Calculated properties

formula	symmetry	case	method	remark	result
germanium (100) surface in the 2×1 reconstruction with one fluorine atom at each end of every dimer	-	etch step (*Ge)2(*GeF)GeF + NH3(g) → (*Ge)2(*GeF)Ge(NH2) + HF(g) (NH3 replacing F), 1.28 nm² cell	HSE06-D3(BJ)//r2SCAN+rVV10 with a ωB97M-V cluster correction	r2SCAN+rVV10 missed its lab check on barriers; a lower path may exist	ΔE‡ relative to the adsorbed reactants 0.38 eV; energy of the transition state with respect to the infinitely separated reactants -0.36 eV; reverse activation energy from an intermediate 0.15 eV; overall barrier height (greatest energy of any state above any preceding one, desorption steps included) 0.96 eV
polar Pca2₁ phase of Hf<sub>0.5</sub>Zr<sub>0.5</sub>O<sub>2</sub> with 12.5 cat.% Ga and compensating vacancies on 3.12% of O sites	-	(001) film at -2% biaxial strain, one quasi-random Hf14Zr14Ga4O62 cell, uniform polarization reversal through the tetragonal structure	LDA	not checked against measurements; the tetragonal structure is distorted	ΔE<sub>sw</sub> (switching barrier) 93.8 meV per formula unit; relative energy of the reversed state (initial state = 0, dopants not redistributed) 68.0 meV per formula unit; half of the polarisation reversal 2P_s along the c-axis 47.2 μC cm⁻²
solid Ta(C8H16N2)(C5Me5)(NHtBu) (C8H16N2 has SMILES C=C([N-]C(C)C)[N-]C(C)C)	-	molecular crystal, space group P21/c, 4 formula units per primitive cell	rev-vdW-DF2	-	average Ta–N bond length 2.038 Å; average Ta–C bond length 2.440 Å; shortest intermolecular C···H distance 2.64 Å; closest approach of hydrogen atoms in different molecules 2.25 Å; closest approach of carbon atoms in different molecules 3.47 Å
tetragonal (P42/nmc) HfO2 with Y on 12.5% of the cation sites and compensating vacancies on 3.12% of the O sites	-	clamped to the polar phase's (001) plane at -2% biaxial strain, in its own lowest orientation, one quasi-random Hf28Y4O62 cell	r2SCAN+rVV10	this method missed its lab check; the tetragonal cell is distorted, and is tetragonal only on average	energy relative to the polar orthorhombic Pca2_1 film -13.7 meV per formula unit
a-In-Ga-O (cation ratio In:Ga = 1:5)	-	Ga atom (bonded to 4 O at 1.82 to 1.89 Å) (the highest in coupling of 5 such), defect-free, quenched sample 6	r²SCAN	such values missed their lab check; a learned potential made the glass	⁷¹Ga quadrupolar coupling constant C_Q 11.5 MHz; quadrupole asymmetry parameter η 0.86
reaction MoH2Cp2* → MoHCp2* + H* on Mo(110)	-	-	r2SCAN+rVV10//rev-vdW-DF2	the same calculation in rev-vdW-DF2 missed its lab check; an adsorbate's ring lies on the surface, and has nearly left its metal; it probably has a faster way to split	activation energy from the adsorbed reactant 0.15 eV
the reaction SiHCl3* → SiCl3* + H* on Ru/Si-terminated CsCl-type RuSi(110) precovered with 14.4 Si per nm²	-	0.97 nm² cell	harmonic transition-state theory on r2SCAN+rVV10//rev-vdW-DF2	the same calculation in rev-vdW-DF2 missed its lab check on clean surfaces' barriers	log10 of the rate constant of the forward reaction in s⁻¹ at 200 °C 2.6; log10 of the rate constant of the forward reaction in s⁻¹ at 300 °C 4.2; log10 of the rate constant of the forward reaction in s⁻¹ at 400 °C 5.4; log10 of the reactive sticking coefficient at 300 °C -8.4
fcc Ni	-	diffusion of Ni-site Zn via Ni vacancies, path: the lowest for long-range travel	RPBE	this method missed its lab check	migration volume ΔV<sub>m</sub> = ∂E<sub>m</sub>/∂P 1.9 Å3; lowest slope of migration energy vs. tensile biaxial strain in the (111) plane among hop orientations -32 meV/%; strain derivative of the migration barrier for biaxial strain in the (111) plane (tensile positive), maximum over orientations -28 meV/%; min. dE_m/dε over orientations (uniaxial stress ∥ [100], tensile ε > 0) -77 meV/%; (∂E<sub>m</sub>/∂ε)_max over orientations, uniaxial stress along [100], tension positive 37 meV/%
monoclinic HfO<sub>2</sub>	-	Li<sub>i</sub>–Lu<sub>Hf</sub> complex, charge +1, spin 1/2, about C1 symmetry, nucleus: O with 3 Hf at 2.05 to 2.15 Å, 2.7 Å from the atom with the most spin	HSE	-	¹⁷O isotropic hyperfine coupling constant -7.00 MHz; axial component of the ¹⁷O hyperfine tensor, (A∥ − A<sub>iso</sub>)/2 -8.02 MHz; ¹⁷O quadrupole coupling constant 0.76 MHz; η 0.70; ∫(ρ↑ − ρ↓) dV over the atom's Voronoi cell 0.045 electrons; atomic s spin population ρ<sub>s</sub> (PAW sphere) 0.001 electrons
amorphous 2:3:1 indium-gallium-zinc oxide	-	O atom (neighbours Ga at 1.78 Å (which has 4 O), In at 2.05 Å (5 O), In at 2.18 Å (6 O)), defect-free, quenched sample 5, 1 eV broadening, energy scale calibrated to ZnO's measured peak	LAK with a full core hole on r2SCAN geometries	not checked against measurements; a learned potential made the glass	oxygen K-edge photoabsorption cross section at peak 1 of 3 1.02 Mb; σ<sub>peak</sub> (O K-edge, 2nd of 3 peaks) 0.70 Mb; σ<sub>abs</sub> at the 3rd of 3 O K-edge peaks 0.61 Mb
ordered Hf<sub>0.5</sub>Zr<sub>0.5</sub>O<sub>2</sub>	No. 4	point defect Ta<sub>Hf</sub>, an ordered alloy	DD-RSH-CAM	a further charge may be stable; the carriers may be the host's own; a charge may not be stable; this method missed its lab check	lowest stable charge state -5 e
clean anatase TiO<sub>2</sub>(101)	-	O atom (bonded to C, and to Ti of the surface) of intact adsorbed EtCOOH, coverage 0.86 per nm²	PBEsol ΔSCF on r2SCAN+rVV10 geometries	not checked against measurements	O 1s BE shift from gas-phase EtCO2H O bonded to C -0.28 eV
amorphous Ga-Zn oxide (Ga:Zn = 1:2)	-	Zn atom (bonded to 4 O; 3.13 Å from the defect) at an O vacancy (charge +2; the missing O was bonded to 2 Ga and 2 Zn; nearest metals Zn at 2.1 Å, Ga at 2.2 Å, Ga at 2.5 Å, Zn at 2.6 Å and Zn at 3.1 Å)	LAK on r2SCAN geometries	such values missed their lab check; a learned potential made the glass; includes a lasting rearrangement of the glass	zinc-67 quadrupolar coupling C_Q 23.9 MHz
α-cristobalite SiO2(101) with 4.9 single silanols per nm²	-	band of the O-H stretch of hydrogen-bonded OH2 bonded to Mg (one mode per cell) at the reacting site before the step Mg-O-H* + HfCl4 → Mg-O-HfCl3* + HCl (earlier: MgCp2 binds at O-H and loses Cp as CpH, then H2O replaces the grafted group's Cp with OH, releasing CpH), 1.6 nm² cell	GGA-PBEsol	such values missed their lab check in r2SCAN+rVV10; other bonds also changed, which the equation doesn't show	wave number (harmonic) 2953 cm⁻¹
2H-WSe<sub>2</sub>	-	point defect Re<sub>W</sub>, net spin 0 μB at charge +1 and 1 μB at charge 0	r²SCAN	such energies were too low in their lab check	vertical optical ionization energy, electron to the conduction band, initial charge state 0 0.37 eV; vertical emission energy for recombination of a valence band hole with the defect in charge state 0 0.70 eV
aqueous [Mn(C2H8N2)(OH)(H2O)2]⁺	-	distorted trigonal bipyramidal, sextet, ligand bound by 2 amine N; ligand, in any protonation state: ethylenediamine	ωB97M-V/SMD//B3LYP-D4 with no outer waters	-	HOMO energy -8.623 eV; lowest unoccupied MO energy (orbital may be spatially diffuse) 0.614 eV; implicit-solvent free energy of solvation -340.4 kJ/mol; μ about the COM 11.18 D
Ta<sub>2</sub>Si	No. 140	unsupported (101) film with a thickness of 1.76 nm, made, 27 atomic layers, both faces Ta-terminated and cut 0.34 Å above the next Si layer, 300 K, current along [1-1-1]	PBEsol on rescaled r2SCAN geometries	not checked against measurements	width-normalized ballistic conductance at ΔE<sub>F</sub> = -0.2 eV 5.86 G₀/nm; width-normalized ballistic conductance at ΔE<sub>F</sub> = -0.1 eV 5.62 G₀/nm; width-normalized ballistic conductance at ΔE<sub>F</sub> = +0.1 eV 5.67 G₀/nm; width-normalized ballistic conductance at ΔE<sub>F</sub> = +0.2 eV 6.79 G₀/nm
solid Pd(C11H21N2)2 (C11H21N2 has SMILES CC(=CC(C)=NC(C)C)[N-]C(C)C)	-	molecular crystal, space group P-1, 2 formula units per primitive cell	r2SCAN-D4//rev-vdW-DF2	the same calculation in rev-vdW-DF2 missed its lab check on differences between like compounds	static sublimation energy without vibrational contributions 124.8 kJ/mol; enthalpy of sublimation at 298 K, estimated as the static sublimation energy minus 2RT 119.8 kJ/mol; DFT-D4 dispersion term in the electronic sublimation energy 90.6 kJ/mol
polar orthorhombic (Pca21) Hf0.5Zr0.5O2 with Al on 6.25% of the cation sites and compensating vacancies on 1.56% of the O sites	-	(001) film at +1% biaxial strain, one quasi-random Hf15Zr15Al2O63 cell, lowest unconstrained path found for polarization reversal in 32 formula units	HSE06 on r2SCAN+rVV10 geometries	not checked against measurements; the path passes a structure below both polar states	ΔE<sub>sw</sub> (switching barrier) 8.6 meV per formula unit
a-In-Zn-O (cation ratio In:Zn = 1:3)	-	Zn atom (bonded to 4 O; 2.40 Å from the defect) at interstitial H (charge +1; as a hydroxyl; nearest metals Zn at 2.4 Å, In at 2.5 Å, Zn at 2.5 Å, In at 2.6 Å and Zn at 3.0 Å)	HSE06 on r2SCAN geometries	such values missed their lab check; a learned potential made the glass	zinc-67 quadrupolar coupling C_Q -30.9 MHz
Ni adatom on Ag(110)	-	-	transition-state theory on PBEsol with r2SCAN+rVV10's prefactor	the same calculation in r2SCAN+rVV10 missed its lab check on barriers; the adatom is metastable, as it's lower once it enters or rearranges the surface	adatom hop rate per path along the second-easiest diffusion direction at 25 °C 1.7e-15 s⁻¹; adatom hop rate per path along the second-easiest diffusion direction at 100 °C 5.3e-10 s⁻¹; adatom hop rate per path along the second-easiest diffusion direction at 250 °C 0.00094 s⁻¹; adatom hop rate per path along the second-easiest diffusion direction at 400 °C 2.8 s⁻¹
solid Fe(C5H4SiMe3)2 (C5H4SiMe3 has SMILES C[Si](C)(C)c1cc[cH-]c1)	-	molecular crystal, space group P21/c, 2 formula units per primitive cell	rev-vdW-DF2	this method missed its lab check on differences between like compounds; melting and decomposition are ignored; this method overstates metal-organics' vapor pressures, on average over tenfold; this functional's sublimation energies depend on the pseudopotentials	log10(p<sub>vap</sub>/Pa) at 25 °C -1.7; log10(p<sub>vap</sub>/Pa) at 50 °C -0.2; log10(p<sub>vap</sub>/Pa) at 100 °C 2.2; log10(p<sub>vap</sub>/Pa) at 150 °C 4.1; equilibrium sublimation temperature at p = 1 Torr 370 K
WSi2	I4/mmm	Cl trapped at a vacancy of W	r2SCAN+rVV10 on rescaled r2SCAN geometries	not checked against measurements	log10 of the vacancy concentration per host atom required to trap 50% of the Cl at 100 °C -84.0; log10 of the vacancy concentration per host atom required to trap 50% of the Cl at 400 °C -46.8; log10 of the vacancy concentration per host atom required to trap 50% of the Cl at 800 °C -29.6
polar orthorhombic (Pca21) HfO2 with Al on 6.25% of the cation sites and H on 3.12% of the anion sites	-	stress-free, one quasi-random Hf30Al2O62H2 cell, uniform polarization reversal with oxygen crossing the cation planes, through Pbcm	LDA	not checked against measurements	ΔE<sub>sw</sub> (switching barrier) 157.6 meV per formula unit; relative energy of the reversed state (initial state = 0, dopants not redistributed) 38.7 meV per formula unit; half of the polarisation reversal 2P_s along the c-axis 72.2 μC cm⁻²
P on C's site with added H near the interface of SiO2 on the polar faces of 4H-SiC	-	3.8 Å into the 4H-SiC from interface 1, the Si face, (0001), of 4H-SiC against SiO2	HISS	one site in one model; not checked against measurements	energy required to remove the H atom to a free neutral atom at fixed defect charge +1 -0.63 eV
wurtzite AlN	P63mc	Hf on Al's site next to Si on Al's site, charge +1, spin 1/2, about C1 symmetry, nucleus: Al with 4 N at 1.88 to 1.91 Å, 5.33 Å from the atom with the most spin	HSE	sensitive to the k-mesh; rough, as it's sensitive to the k-mesh; the isotropic part lacks core polarization	a<sub>iso</sub>(²⁷Al) 15.5 MHz; axial part b of the aluminum-27 hyperfine interaction (A∥ = A<sub>iso</sub> + 2b) 0.68 MHz
the reaction SiH3Cl* → SiH3* + Cl* on Ni/Si-terminated NiSi(111) precovered with 8.6 CO per nm²	-	1.16 nm² cell	harmonic transition-state theory on r2SCAN+rVV10//rev-vdW-DF2	the same calculation in rev-vdW-DF2 missed its lab check on clean surfaces' barriers; the surface itself rearranges; the layer rearranges into a higher form than its reference, and a lower one may exist; the barrier may be too high, as the path starts above the reactants' lowest state	base-10 logarithm of the per-site reverse rate constant in s⁻¹ at 300 °C and unit coverages -10.1
amorphous 1:3:6 indium-gallium-zinc oxide	-	Zn atom (bonded to 4 O and 1 H; to 4 O without the defect; 1.87 Å from the defect) at an O vacancy holding one H (charge -1; as H on metal; the missing O was bonded to 2 Ga and 1 Zn; nearest metals Ga at 1.7 Å, Zn at 1.9 Å, Ga at 2.5 Å, Zn at 3.2 Å and Ga at 3.3 Å)	r²SCAN	such values missed their lab check; a learned potential made the glass; it may ionize in a larger cell; metals trap two of the electrons, and in HSE06 such forms are almost never as stable as charge +1	zinc-67 quadrupolar coupling C_Q -25.1 MHz; quadrupole asymmetry parameter η 0.67
diffusion of the Si self-interstitial along the coincidence interface of tetragonal MoSi2(110) with bcc Ta(110)	-	matched at 3:7 surface cells, rotated by 24.7°, Ta strained by 1.4% and -3.1%	r²SCAN	this method missed its lab check; an idealized interface	migration barrier in the easiest direction minus the bulk's, plus the segregation energy -2.56 eV
(Ba, Zr) co-substituted perovskite CaTiO<sub>3</sub> (2 Ba on Ca sites and 2 Zr on Ti sites per 8 formula units)	-	one quasi-random cell, stress-free, space group Cc, pseudocubic axes a ≤ b ≤ c	PBEsol on r2SCAN+rVV10 geometries	not checked against measurements	⟨Z*<sub>aa</sub>⟩ of Ti 6.21 e; mean titanium dynamical effective charge along the b axis 6.21 e; mean cc component of the Born effective charge tensor of Ti 5.41 e; ⟨Z*<sub>aa</sub>⟩ of Zr 6.34 e; mean zirconium dynamical effective charge along the b axis 6.34 e; mean cc component of the Born effective charge tensor of Zr 5.88 e
a bilayer of HfSSe (S-Hf-Se from the bottom) on HfS2 sliding from AbC AcB to AbC BaC stacking	-	sites lettered from the bottom, anions in capitals, strained to a common lattice	LDA	not checked against measurements	lattice constant 3.591 Å; change in the electrostatic potential offset (upper vacuum plateau minus lower) -111.6 mV; switchable 2D polarization (half the absolute change in out-of-plane dipole moment per unit area) 0.494 pC/m; sliding barrier out of AbC BaC stacking 11.49 meV per unit cell; sliding barrier per area out of AbC BaC stacking 1.029 meV/Å^2; sliding barrier out of AbC AcB stacking 9.34 meV per unit cell
reaction Ru(CH3)Cp(CO)2* → RuCp(CO)2* + CH3* on Ru(0001) precovered with 6.3 CH3 per nm²	-	1.59 nm² cell	RPBE//rev-vdW-DF2	the layer rearranges into a higher form than its reference, and a lower one may exist; the search may have missed a lower arrangement of the layer	ΔE<sub>TS</sub> relative to the clean surface (gas-phase reference for both) 2.56 eV